| compound | space group | case | method | remark | calculated band gap [eV] |
|---|---|---|---|---|---|
| Ga6AlP3As4 | Imm2 | - | vdW-DF | - | 1.38 |
| DyCu2Pb | Fm-3m | - | GGA-PBEsol | - | 0.00 |
| Cu2I4BrCl | Pm | - | r²SCAN+D4 | - | 0.63 |
| HfMoCN | P3m1 | - | WC | - | 0.00 |
| Nb3W2Mo3 | Immm | (001) plane strained biaxially by +2% | HSE | - | 0.00 |
| C4H6N4O3S2 | P-1 | - | HSE06+D3(BJ) | - | 4.50 |
| Cu2FeGeSe4 | Pmn21 | - | HSE | not the ground state | 1.09 |
| Ti6CuRhPt4 | Cmmm | - | HSE | - | 0.00 |